First-principles data

| Crystal | Space group | Case | Theory | Remark | Result |
|---|---|---|---|---|---|
| W3NiB3 | Cmcm, orthorhombic | r2SCAN structure, axes a < b < c | r²SCAN + SOC | - | product of bulk resistivity and electron mean free path for current along a, with constant mean free path 16.4 ×10⁻¹⁶ Ω m²; ρ₀λ product along b (constant mean free path approximation) 14.1 ×10⁻¹⁶ Ω m²; ρ₀λ product along c (constant mean free path approximation) 17.5 ×10⁻¹⁶ Ω m²; ρ×λ figure of merit (constant mean free path, from the isotropic average of the conductivity tensor) 15.9 ×10⁻¹⁶ Ω m² |
| NbBe3 | R-3m, rhombohedral | r2SCAN structure | r²SCAN + SOC | - | product of bulk resistivity and electron mean free path for current along a, with constant mean free path 17.3 ×10⁻¹⁶ Ω m²; ρ₀λ product along c (constant mean free path approximation) 23.9 ×10⁻¹⁶ Ω m²; ρ×λ figure of merit (constant mean free path, from the isotropic average of the conductivity tensor) 19.1 ×10⁻¹⁶ Ω m² |
| Mg2Ir5B2As | P4/mbm, tetragonal | r2SCAN structure | PBEsol | - | product of bulk resistivity and electron mean free path for current along a, with constant mean free path 29.6 ×10⁻¹⁶ Ω m²; ρ₀λ product along c (constant mean free path approximation) 9.05 ×10⁻¹⁶ Ω m²; ρ×λ figure of merit (constant mean free path, from the isotropic average of the conductivity tensor) 16.9 ×10⁻¹⁶ Ω m² |
| ThSi2-type YSi2 | I4_1/amd, tetragonal | r2SCAN structure | r2SCAN | - | product of bulk resistivity and electron mean free path for current along a, with constant mean free path 13.7 ×10⁻¹⁶ Ω m²; ρ₀λ product along c (constant mean free path approximation) 10.3 ×10⁻¹⁶ Ω m²; ρ×λ figure of merit (constant mean free path, from the isotropic average of the conductivity tensor) 12.4 ×10⁻¹⁶ Ω m² |
| La3Pt4Zn4 | Immm, orthorhombic | r2SCAN structure, axes a < b < c | HSE06 | - | product of bulk resistivity and electron mean free path for current along a, with constant mean free path 13.6 ×10⁻¹⁶ Ω m²; ρ₀λ product along b (constant mean free path approximation) 18.7 ×10⁻¹⁶ Ω m²; ρ₀λ product along c (constant mean free path approximation) 26.8 ×10⁻¹⁶ Ω m²; ρ×λ figure of merit (constant mean free path, from the isotropic average of the conductivity tensor) 18.3 ×10⁻¹⁶ Ω m² |
| C36 TiCr2 | P63/mmc | r2SCAN structure | LAK | - | product of bulk resistivity and electron mean free path for current along a, with constant mean free path 15.9 ×10⁻¹⁶ Ω m²; ρ₀λ product along c (constant mean free path approximation) 17.1 ×10⁻¹⁶ Ω m²; ρ×λ figure of merit (constant mean free path, from the isotropic average of the conductivity tensor) 16.3 ×10⁻¹⁶ Ω m² |
| AuCu3-type YPd3 | - | r2SCAN structure | PBEsol | - | ρ₀λ product (constant mean free path approximation) 14.5 ×10⁻¹⁶ Ω m² |
| BaCu2As2 | I4/mmm, tetragonal | r2SCAN structure | r2SCAN | - | product of bulk resistivity and electron mean free path for current along a, with constant mean free path 12.9 ×10⁻¹⁶ Ω m²; ρ₀λ product along c (constant mean free path approximation) 23.8 ×10⁻¹⁶ Ω m²; ρ×λ figure of merit (constant mean free path, from the isotropic average of the conductivity tensor) 15.2 ×10⁻¹⁶ Ω m² |
| CaGa2 | P6_3/mmc, hexagonal | r2SCAN structure | PBEsol | - | product of bulk resistivity and electron mean free path for current along a, with constant mean free path 46.8 ×10⁻¹⁶ Ω m²; ρ₀λ product along c (constant mean free path approximation) 102 ×10⁻¹⁶ Ω m²; ρ×λ figure of merit (constant mean free path, from the isotropic average of the conductivity tensor) 57.1 ×10⁻¹⁶ Ω m² |
| WBe12 | I4/mmm, tetragonal | r2SCAN structure | PBEsol | - | product of bulk resistivity and electron mean free path for current along a, with constant mean free path 28.4 ×10⁻¹⁶ Ω m²; ρ₀λ product along c (constant mean free path approximation) 16.1 ×10⁻¹⁶ Ω m²; ρ×λ figure of merit (constant mean free path, from the isotropic average of the conductivity tensor) 22.6 ×10⁻¹⁶ Ω m² |
| KNa2 | P63/mmc | r2SCAN structure | LAK | a lower, magnetic state may exist | product of bulk resistivity and electron mean free path for current along a, with constant mean free path 23.4 ×10⁻¹⁶ Ω m²; ρ₀λ product along c (constant mean free path approximation) 22.7 ×10⁻¹⁶ Ω m²; ρ×λ figure of merit (constant mean free path, from the isotropic average of the conductivity tensor) 23.2 ×10⁻¹⁶ Ω m² |
| L12 Pt3Ag | Pm-3m, cubic | - | PBEsol | not checked against measurements | ρ₀λ product (constant mean free path approximation) 6.75 ×10⁻¹⁶ Ω m² |